Simulation summary

| compound | space group | case | experiment | functional | remark | CBM depth below vacuum [eV] |
|---|---|---|---|---|---|---|
| ordered In$_{0.5}$Ga$_{0.5}$P$_{0.5}$As$_{0.5}$ | R3m, no. 160 | (11$\bar{2}$0) face, 6.2 Å slab | - | PBE | - | 4.57 |
| rock-salt TlBr | Fm-3m | (110) surface, 13.9 Å film | - | PBEsol | - | 2.96 |
| Hg$_2$Te$_3$Zn | Imm2, no. 44 | (0 1 0) face, 13.8 Å slab | - | PBE+D3 | - | 4.16 |
| ordered Cd$_{0.5}$Hg$_{0.5}$S$_{0.5}$Se$_{0.5}$ | P3m1, no. 156 | (11$\bar{2}$0) face, 8.6 Å slab | - | PBEsol | - | 4.62 |
| ZrO2 | - | (001) film, about 8 Å thick, with Sn for the outermost Zr | - | PBE | - | 4.52 |
| low cristobalite (O$_2$Si) | - | (1 0 0) face, 7.6 Å slab | O2Si (amorphous): electron affinity = 0.9 eV (300 K, approximate) | LAK | - | 2.14 |
| As$_2$Se$_3$ | P2$_1$/c, no. 14 | 2D sheet, 3L | - | LDA | - | 4.32 |
| ordered GaP$_{0.4}$As$_{0.6}$ | Imm2, no. 44 | (1 0 0) face, 3.9 Å slab | - | LDA | doubtful: the k-points may have missed a band edge, or a crossing of bands | 3.77 |
| Y2O3 | R-3c | (0001) surface, 7.6 Å film | Y2O3 (Ia-3): electron affinity = 1.84 eV | PBE | - | 1.40 |
| Hg$_2$MgTe$_3$ | I$\bar{4}$m2, no. 119 | (1 0 0) face, 4.6 Å slab | - | r2SCAN | - | 3.74 |
| ZnGa2S4 | R-3m | sheet, 2 layers | - | r2SCAN+D3(BJ) | - | 3.81 |
| GaInO$_3$ | R3c, no. 161 | (11$\bar{2}$0) face, 5.3 Å slab | - | HSE06@PBE | - | 5.21 |
| rhombohedral Sb$_2$Se$_3$ | R$\bar{3}$m, no. 166 | 2D sheet, 2L | Sb2Se3 (Pnma): electron affinity = 4.15 eV | optB88-vdW | - | 5.13 |
| HfO$_2$ | - | (100) thin film, thickness of about 8 Å, with substitution of the outermost O by S | - | PBEsol | - | 5.05 |
| Al$_2$InP$_3$ | P3m1, no. 156 | (11$\bar{2}$0) face, 6.0 Å slab | - | LDA | - | 5.11 |
| SnGeSeTe | R3m | (11-20) surface, 8.4 Å film | - | WC | - | 4.05 |
| hexagonal La2O3 | P-3m1 | (0001) surface, 18.1 Å film | La2O3 (P-3m1): electron affinity = 1.9 eV | HSE06@PBE | - | 0.92 |
| Bi$_2$GeTe$_4$ | R$\bar{3}$m, no. 166 | 2D sheet, 2L | - | rev-vdW-DF2 | - | 4.42 |
| BaCO$_3$ | Pnma, no. 62 | (0 0 1) face, 8.9 Å slab | - | PBE+D3 | - | 0.45 |
| ordered W$_{0.5}$Mo$_{0.5}$S$_2$ | Pmma, no. 51 | 2D sheet, 3L | - | LDA | - | 4.54 |
| CdCl$_2$ | P$\bar{4}$m2, no. 115 | 2D sheet, 2L | - | r2SCAN+rVV10 | - | 4.34 |
| 3R-MoSe$_2$ | R3m, no. 160 | 2D sheet, 2L | - | PBE+D3(BJ) | doubtful | 3.96 |
| STeW | P6$_3$mc, no. 186 | 2D sheet, layer number N = 1 | - | LDA | doubtful | 3.32 |
| Sb$_2$SeTe$_2$ | - | substitutional S on the Se site in a sheet, 1/7 substitution | - | PBE | doubtful | 4.23 |
| altaite (PbTe) | - | (1 1 0) face, 4.6 Å slab | PbTe (cubic, Fm-3m): electron affinity = 4.6 eV (298 K) | PBE | - | 3.61 |
| ordered GaSe$_{0.5}$S$_{0.5}$ | - | neutral Ga vacancy (next to 1 Ga and 3 Se) in a sheet, supercell size: 36 atoms | - | PBE | doubtful | 5.75 |
| AlGa$_2$N$_3$ | P3m1, no. 156 | (11$\bar{2}$0) face, 7.9 Å slab | - | LDA | - | 4.21 |
| ordered Ba$_{0.5}$Sr$_{0.5}$FCl | Imma, no. 74 | (1 1 0) face, 6.5 Å slab | - | PBE | - | 1.50 |
| In2O3 | - | (0001) film, about 10 Å thick, with Y for the outermost In | - | PBE | - | 1.82 |
| Rh2O3(II)-type Al$_2$O$_3$ | - | (1 0 0) face, 10.6 Å slab | Al2O3 (phase not stated): electron affinity = 1.92 eV | HSE06 | - | 1.64 |
| Ge3C | P-6m2 | (11-20) surface, 9.1 Å film | - | r2SCAN | - | 4.42 |
| Al$_2$As$_3$In | Imm2, no. 44 | (0 1 0) face, 18.7 Å slab | - | HSEsol | - | 4.13 |